Simulation summary

gaseous Co(CO)(NO)(PMe3), name: carbonyl(nitrosyl)(trimethylphosphine)cobalt | ωB97M-V without VV10//ωB97X-D3(BJ) (remark: not checked against measurements; spin-contaminated) | static isotropic electronic polarizability α_iso: 19.0 Å^3
gaseous ZrCl3(NiPr2), name: trichloro(diisopropylamido)zirconium | ωB97M-V without VV10//ωB97X-D3(BJ) (remark: not checked against measurements) | static isotropic electronic polarizability α_iso: 24.3 Å^3
gaseous LaEt2(NH2), name: amidodiethyllanthanum | ωB97M-V without VV10//ωB97X-D3(BJ) (remark: not checked against measurements) | static isotropic electronic polarizability α_iso: 17.1 Å^3
gaseous PdF(acac), name: (acetylacetonato)fluoropalladium | ωB97M-V without VV10//ωB97X-D3(BJ) (remark: not checked against measurements) | static isotropic electronic polarizability α_iso: 15.4 Å^3
gaseous PtCl2(tmeda), name: dichloro(tetramethylethylenediamine)platinum | ωB97M-V without VV10//ωB97X-D3(BJ) (remark: not checked against measurements) | static isotropic electronic polarizability α_iso: 23.1 Å^3
gaseous GeMe3(NiPr2), name: (diisopropylamino)trimethylgermane | ωB97M-V without VV10//ωB97X-D3(BJ) (remark: not checked against measurements) | static isotropic electronic polarizability α_iso: 22.3 Å^3
gaseous Ti(OMe)4(OMe2), name: (dimethyl ether)tetramethoxotitanium | ωB97M-V without VV10//ωB97X-D3(BJ) (remark: not checked against measurements) | static isotropic electronic polarizability α_iso: 20.9 Å^3
gaseous Sb(NHMe)3, name: tris(methylamido)antimony | ωB97M-V without VV10//ωB97X-D3(BJ) (remark: not checked against measurements) | static isotropic electronic polarizability α_iso: 16.0 Å^3